| Crystal | Symmetry | System | measured | Theory | Remark | Result |
|---|---|---|---|---|---|---|
| (201) orthorhombic ThCo₂Ni₃ surface | Cmmm | - | - | r²SCAN | - | E_vac − E_F 3.98 eV |
| monoclinic As₄Se₂S₃ | C2/c | - | - | HSE06 | - | computed E_g^dir 1.58 eV |
| orthorhombic CuAsTe | Pnma | - | - | r²SCAN | - | crystallographic density D_x 5.97 g/cm³; energy above the convex hull of competing phases -7 meV per atom; cohesive energy 3.08 eV atom⁻¹; DOS at E_F 0.19 per eV per atom |
| (121) perovskite TlCrO₃ surface | - | - | - | r2SCAN+U | with the H2O split | E_ads(H₂O) on a metal or metalloid ion -1.58 eV; adsorption energy difference (H₂O minus NH₃) at a metal or metalloid cation site -0.08 eV |
| orthorhombic Ba₁₆Cu₃₂O₃₁Se | Imm2 | - | - | HSE06 | - | mean atomic volume 17.1 Å3/atom |
| trigonal Al₃₅MoN₃₆ | P3m1 | - | - | r²SCAN | the magnetic order is undecided | maximum magnetic moment on an individual atom 0.49 Bohr magnetons; saturation magnetisation μ_0M_s 0.02 T; energy of the lowest non-ferromagnetic order relative to the ferromagnetic state 0.0 meV per magnetic atom |
| Sc2Zr5O13 | R3 | neutral Sc vacancy | - | r²SCAN | - | change in total supercell magnetisation on introducing a vacancy 1 Bohr magnetons |
| tetragonal Y₄CS₃ | I4/mmm | - | - | r²SCAN | - | {001} Wulff area fraction 25.2 % |
| orthorhombic BaAu₂SnS₄ | C222₁ | - | - | r²SCAN | - | mean atomic volume 26.1 Å3/atom |
| orthorhombic Mg₁₅ZrSi₁₆O₄₈ | Cmm2 | - | - | PBE0 | - | computed energy band gap 2.25 eV |
| MgCd2Te3 | Cc | - | - | r²SCAN | - | formation energy per atom -0.73 eV atom⁻¹ |
| (113) monoclinic Pd₇Se₂ surface | P2₁/c | - | - | r²SCAN | - | surface formation energy 0.99 J/m2 |
| fergusonite yttrium niobate | - | - | density = 5.57 g/cm³ (β-fergusonite, calculated from cell) | r²SCAN | - | crystallographic density D_x 5.52 g/cm³; energy above the convex hull of competing phases -111 meV per atom; cohesive energy 7.10 eV atom⁻¹ |
| tetragonal BaSr₄Ca₁₁O₁₆ | I4/mmm | - | - | r2SCAN0 | - | crystallographic density D_x 4.10 g/cm³; energy above the convex hull of competing phases 61 meV per atom |
| orthorhombic Sc₄C₅ | Pbam | - | - | r2SCAN+rVV10 | - | computed energy band gap 0.00 eV |
| orthorhombic MgFeIr | Cmcm | elements: metals | - | r²SCAN | - | lowest formation energy of an A_B + B_A antisite defect pair 0.21 eV |
| rhombohedral Rb₃Au₃As₂ | R3̄m | - | - | r²SCAN | - | formation energy per atom -0.58 eV atom⁻¹ |
| hexagonal Sc₂InN | P6₃/mmc | - | - | r²SCAN | - | modulus of elasticity in shear 75 GPa; E 183 GPa |
| tetragonal Y₂Sc₂Ga₂O | I4/mmm | - | - | r2SCAN+rVV10 | - | crystallographic density D_x 5.00 g/cm³; energy above the convex hull of competing phases -66 meV per atom; cohesive energy 5.20 eV atom⁻¹; DOS at E_F 0.22 per eV per atom |
| cubic PtAu₃Ga₈ | Pm3̄m | - | - | r²SCAN | - | magnetic moment 0.00 μ_B/atom |
| trigonal ZnHfN₂ | P3m1 | fluorine interstitial defect | - | the study of a defect (r2SCAN, against HSE06's band edges) | - | ΔE_f of the defect at midgap under optimal growth conditions for its formation 2.19 eV; interstitial formation energy at mid-gap (elemental reference) -2.15 eV |
| cubic Zr₃Ga | Pm3̄m | - | - | PBEsol | - | crystallographic density D_x 7.21 g/cm³; DOS at E_F 0.61 per eV per atom |
| cubic Y₄Si₃ | I4̄3d | sulfur interstitial defect | - | r²SCAN | with one Si atom pushed out of its site | partial atomic volume of a single added S atom 15.6 Å³ |
| Ba5Y8Zn4O21 | I4/m | (121) surface | - | r2SCAN+rVV10 | may be polar | surface formation energy 1.40 J/m2 |